Simulation summary

According to r²SCAN, RuPd2NiGe2(001) [P4_2/nmc] (6.4 Å thick film) has an electron work function of 4.65 eV.
According to r²SCAN, Ni7Si [Fm-3m] has a near-Fermi-level density of states (DOS, window half-width ≈ 0.4 eV) of 0.910 states/eV per atom and a largest local magnetic moment (spin contribution) of 0.830 μB.
At the MEAM (force field) level, MnFe3 [P6_3/mmc] shows a frequency of the lowest Γ-point optical mode (negative values denote imaginary frequencies) of 100.1 cm^-1.
At the GGA-PBEsol level, RbAlO2(110) [I-42d] (15.8 Å thick film) shows a surface energy of 1.19 J/m2.
At the HSEsol level, a 2D form of ordered MgBr0.5I1.5 [Pm] (1L) shows a CBM depth below vacuum of 2.45 eV.
According to r2SCAN+SOC, V12Al3Sn [Pmmm] has a near-Fermi-level density of states (DOS, window half-width ≈ 0.4 eV) of 1.250 states/eV per atom.
According to optB88-vdW, HfPd9Bi2 [P4/mmm] has a near-Fermi-level density of states (DOS, window half-width ≈ 0.4 eV) of 0.508 states/eV per atom.
According to GGA-PBEsol, a neutral Tl-on-Br antisite (next to 1 In, 2 Rb and 3 Tl) in RbTl2InBr4 [P2/m] (32-atom cell) (remark: doubtful: the moment doesn't fit the electron count, so bands are partly filled on this k-mesh) has a M_tot per cell of 1 μB and a largest local magnetic moment (spin contribution) of 0.224 μB.
At the r²SCAN level, SrNiCu2 [R3m] shows an average volume per atom of 19.0 Å³/atom.
At the r²SCAN level, a Ti-for-Hf substitution (site 2 of 2) in Hf4ZnGeC2 [P-6m2] (1 out of 16) shows a substitutional energy of 0.08 eV.
According to GGA-PBEsol, the neutral Ga vacancy (site 1 of 3) in Y2MnPt3Ga4 [P-4m2] (cell size N_atoms = 30) has a near-Fermi-level density of states (DOS, window half-width ≈ 0.4 eV) of 0.561 states/eV per atom, a spin polarisation in the vicinity of the Fermi level of -12.32 %, a M_tot per cell of 8.072 μB and a largest local magnetic moment (spin contribution) of 2.962 μB.
At the HSE level, ordered CuAl0.5In0.25Ga0.25O2 [C2/m] shows an average volume per atom of 11.1 Å³/atom.
According to HSEsol+SOC, the (001) surface of PbAl2TiO6 [C2/c] (11.1 Å film) has a CBM depth below vacuum of 3.09 eV.
According to DFT-LDA, ordered BaTeSe1.5S0.5 [Amm2] (remark: doubtful: it includes the strain energy of another functional's geometry) has an alloy formation enthalpy from the P4mm parent compounds BaTeSe2 and BaTeS2 of 6.861 meV/atom.
According to HSE, the (110) surface of GaSn2Sb [I-42d] (11.2 Å film) has a near-Fermi-level density of states (DOS, window half-width ≈ 0.2 eV) of 0.071 states/eV per atom.
At the HSE12 level, Na3GaI4(100) [I4/mmm] (9.6 Å thick film) shows an ionization energy of 5.51 eV.
According to TM, Sr2AlInBi4 [Pmma] has a near-Fermi-level density of states (DOS, window half-width ≈ 0.4 eV) of 0.475 states/eV per atom.
According to GGA-PBEsol, the neutral La vacancy (site 1 of 2) in LaPtAs [P6_3/mmc] (cell size N_atoms = 36) has a near-Fermi-level density of states (DOS, window half-width ≈ 0.4 eV) of 0.396 states/eV per atom.
At the HISS level, ordered CdS0.2Se0.8(100) [I-4] (9.5 Å thick film) shows an ionization energy of 6.46 eV.
According to HISS, IrPTe(010) [Pca2_1] (6.1 Å thick film) has a calculated bandgap energy of 1.86 eV.
At the GGA-PBEsol level, CaPd2SiP [I4mm] shows a frequency of the lowest Γ-point optical mode (negative values denote imaginary frequencies) of 97.28 cm^-1.
At the vdW-DF3-opt1 level, Hf3Zr2Se10 [C2/m] shows a calculated Eg (direct) of 0.523 eV.
At the r2SCAN+rVV10 level, a Mo-for-Nb substitution in Cr2Ti3NbN6 [P3m1] (1 out of 4) shows a near-Fermi-level density of states (DOS, window half-width ≈ 0.4 eV) of 0.295 states/eV per atom, a spin polarisation in the vicinity of the Fermi level of -11.89 %, a M_tot per cell of 21.29 μB and a largest local magnetic moment (spin contribution) of 2.485 μB.
According to r2SCAN+D3(BJ), AlBAs2(11-20) [R3m] (9.2 Å thick film) has an ionization energy of 5.22 eV.